Calculated properties

At the optPBE-vdW level, a (100)-oriented tetragonal La3Co2Si2N3 surface (I4/mmm) (7.5 Å thick layer) (remark: doubtful: it includes the strain energy of another functional's geometry) shows a surface energy σ of 1.65 J/m2.
According to HSE06, Bi substituting for Sb (site 2 of 2) in B5P2AsSb2 (R3m) (1 in 6) (remark: doubtful: it includes the strain energy of another functional's geometry) has a ΔE_sub of 1.32 eV.
At the HSE06+D3(BJ) level, a neutral interstitial O atom (O_i) in monoclinic TaSn3SSe7 (Pm) (simulation box of 24 atoms) shows a DOS near E_F (about ±0.4 eV) of 0.093 states/eV per atom.
According to PBEsol, Ce replacing La (CeLa) in tetragonal MgLa2Si2 (P4/mbm) (1/12 substitution) has a DOS near E_F (about ±0.4 eV) of 0.768 states/eV per atom, a spin polarization ratio near the Fermi energy of 14.44 %, a net magnetic moment of the simulation cell (spin only) of 0.337 μB and a maximum atom-resolved spin moment of 0.354 μB.
At the PBEsol level, P replacing Ge (PGe) (site 1 of 3) in monoclinic Ti5Pt3Ni2Ge5 (C2) (1/10 substitution) shows a calculated max. energy gap near E_F of 0.677 eV and a calculated E_LUMO − E_HOMO of 0.000 eV.
At the r2SCAN+D3(BJ) level, Pt replacing Sn (PtSn) in monoclinic ZrSnS2Se2 (C2/m) (1/6 substitution) shows a ΔE_sub of 0.22 eV.
At the PBEsol level, a (100)-oriented tetragonal Ni3Sb surface (I4/mmm) (7.3 Å thick layer) shows a surface energy σ of 1.98 J/m2.
According to r2SCAN+rVV10, tetragonal TiNi3Al4 (I4/mmm) (remark: doubtful: it includes the strain energy of another functional's geometry) has a ΔE_f of -0.53 eV per atom.
At the PBEsol level, a neutral Au vacancy (next to 6 Ag and 6 Au) in Au3Ag2 (P4/m) (30-atom cell, Au-rich) shows a formation energy of 0.99 eV.
At the PBEsol level, Si substituting for Se (site 1 of 2) in Sc2Se3 (Fddd) (1 in 24) shows a net magnetic moment of the simulation cell (spin only) of 1.939 μB and a maximum atom-resolved spin moment of 0.524 μB.
At the BEEF-vdW level, a neutral missing As atom (VAs) (next to 6 Fe and 3 Ni) in trigonal FeNiAs (P31m) (simulation box of 27 atoms) (remark: not the ground state) shows a DOS near E_F (about ±0.4 eV) of 0.814 states/eV per atom, a spin polarization ratio near the Fermi energy of -36.16 %, a net magnetic moment of the simulation cell (spin only) of 23.3 μB and a maximum atom-resolved spin moment of 2.699 μB.
At the PBEsol level, a (001)-oriented orthorhombic UWC2 surface (Pnma) (5.5 Å thick layer) shows a surface energy σ of 3.44 J/m2.
At the MACE-MPA-0 (machine-learned potential) level, a neutral missing Ru atom (VRu) (next to 3 Pt and 9 Ru) in hexagonal Ru5Pt (P-62m) (Ru-rich limit, 36-atom supercell) shows a formation energy of 2.63 eV.
According to r2SCAN, a neutral Sn interstitial in Ba2AgZn3Sn4 (P-4m2) (30-atom cell) has a largest displacement magnitude among host-lattice atoms of 3.003 Å.
According to LDA, a sheet of BSe (P-3m1) (2 layers) has a m_e* of 0.34 m₀.
According to MACE-MPA-0+D3(BJ) (machine-learned potential), ZrTiI4 (Cm) has a ΔE_f of -1.12 eV per atom.
At the vdW-DF-cx level, Ir replacing Co (IrCo) in cubic FeCoNiAl (F-43m) (1/8 substitution) shows a DOS near E_F (about ±0.4 eV) of 0.967 states/eV per atom, a spin polarization ratio near the Fermi energy of -57.11 %, a net magnetic moment of the simulation cell (spin only) of 33.38 μB and a maximum atom-resolved spin moment of 2.759 μB.
According to MACE-MPA-0 (machine-learned potential), a neutral missing C atom (Va_C) (site 3 of 3) in monoclinic V6C5 (C2/m) (C-rich limit, 33-atom supercell) has a formation energy of 1.12 eV.
At the HSE06 level, Ta replacing Mo (TaMo) (site 1 of 2) in triclinic Hg2Mo2O7 (P-1) (1/8 substitution) shows a ΔE_sub of -0.78 eV.
According to HSE06, neutral Bi on the Se site (BiSe) in tetragonal ScBiSe (P4/nmm) (supercell size: 24 atoms, reference: pure elements) (remark: doubtful: it includes the strain energy of another functional's geometry) has a formation energy of 1.90 eV.
According to HSE06, the (100) surface of Ba2HgAsBi (Cmc21) (4.8 Å film) has a calculated minimum direct band gap of 1.083 eV.
At the r2SCAN level, P substituting for Te (site 3 of 3) in Y8Sb3Te4 (C2/m) (1 in 8) shows a DOS near E_F (about ±0.4 eV) of 0.433 states/eV per atom.
According to r2SCAN, a (010)-oriented monoclinic strontium mononitride surface (C2/m) (9.3 Å thick layer) has an average nearest-neighbour interatomic distance of 2.146 Å, a film thickness t from the outermost nuclear positions of 7.535 Å and a minimum nearest-neighbour distance of 1.150 Å.
According to r2SCAN+rVV10, a (10-10)-oriented hexagonal Ti2CoGa3 surface (P6_3/mmc) (4.3 Å thick layer) has a workfunction of 4.09 eV.